Calculated properties

B1 Sb1 (P4₂/mnm, no. 136), +3.6% shear strain between [110] and [001] by GGA-PBEsol → hole mass (harmonic mean over directions) 0.291 m_e, energy relative to the unstrained cell 5.453 meV/atom, shear stress 2.615 GPa
Al4 As3 In2 P3 (P3m1, no. 156), +1.5% biaxial strain in the (0001) plane by optPBE-vdW → hole mass (harmonic mean over directions) 0.249 m_e
Cs2GeClBr5 (I4mm) by r²SCAN (remark: doubtful) → hole mass (harmonic mean over directions) 1.292 m_e
Cu2 In1 Na1 Se4 Ti1 (P4̄2m, no. 111), on the lattice of Cu2AgInTiSe4 by r²SCAN → hole mass (harmonic mean over directions) 1.378 m_e
C₇H₅N₃S₆ (P1̄, no. 2) by r2SCAN+D3(BJ) → hole mass (harmonic mean over directions) 1.353 m_e
C₇H₆N₂ (P2₁, no. 4) by HSE06+D3 (remark: doubtful) → hole mass (harmonic mean over directions) 6.426 m_e
Bi1 C3 N6 Y1 (Cm, no. 8) by LAK → hole mass (harmonic mean over directions) 0.360 m_e, median energy of the optical transitions 6.103 eV
Be2 Cd3 Te5 (Imm2, no. 44) by LDA → hole mass (harmonic mean over directions) 0.219 m_e
B5 Ga1 N4 P2 (P6̄m2, no. 187) by MS-B86bl → hole mass (harmonic mean over directions) 0.509 m_e
Al1 Cs2 H6 Li1 (Fm3̄m, no. 225), on the lattice of Rb2LiAlH6 by TASK → hole mass (harmonic mean over directions) 0.915 m_e, median energy of the optical transitions 9.853 eV
Rb2 S4 Sn2 Sr1 (C2/m, no. 12), +1% biaxial strain in the (001) plane by r²SCAN (remark: doubtful) → hole mass (harmonic mean over directions) 0.590 m_e
Mg2 Mo1 O5 (Cmcm, no. 63) by r²SCAN → hole mass (harmonic mean over directions) 1.751 m_e, median energy of the optical transitions 5.239 eV
As1 Ba2 Bi1 Ca2 S1 (I4mm, no. 107) by r²SCAN → hole mass (harmonic mean over directions) 0.290 m_e
Ga2 Se2 Te1 (I4₁md, no. 109), -0.5% biaxial strain in the (100) plane by MS2 → hole mass (harmonic mean over directions) 0.501 m_e, energy relative to the unstrained cell 0.354 meV/atom, mean in-plane stress, positive in tension -0.279 GPa
C2 Ca1 Cd1 O6 (R3̄, no. 148), on the lattice of CaMgC2O6 by MS1 → hole mass (harmonic mean over directions) 1.781 m_e
Mg8SeTe7 (Fmm2) by GGA-PBEsol (remark: doubtful) → hole mass (harmonic mean over directions) 0.740 m_e
Se4 Si1 Zn2 (I4̄2d, no. 122) by r²SCAN → hole mass (harmonic mean over directions) 1.269 m_e
Li2 Mg1 Pb1 S4 (I4̄, no. 82) by mBJ → hole mass (harmonic mean over directions) 1.073 m_e
B1 Se1 (R3̄m, no. 166), at 2 GPa by PBEsol+D3 → hole mass (harmonic mean over directions) 0.493 m_e
S7 Y2 Zr2 (C2/m, no. 12) by r²SCAN → hole mass (harmonic mean over directions) 0.717 m_e
C2H9N4Te4P (Cc), at 2.5 GPa by PBEsol+D3 → hole mass (harmonic mean over directions) 1.008 m_e
Br1 F1 Ge1 (P2₁/m, no. 11), on the lattice of SnFBr by TASK → hole mass (harmonic mean over directions) 0.950 m_e
Bi1 Cd2 P1 Se6 (Cmc2₁, no. 36) by AK13 → hole mass (harmonic mean over directions) 0.664 m_e
WMo3S2Te6 (Imm2), +0.5% biaxial strain in the (010) plane by rev-vdW-DF2 → hole mass (harmonic mean over directions) 1.492 m_e, energy relative to the unstrained cell 0.564 meV/atom, mean in-plane stress, positive in tension 0.843 GPa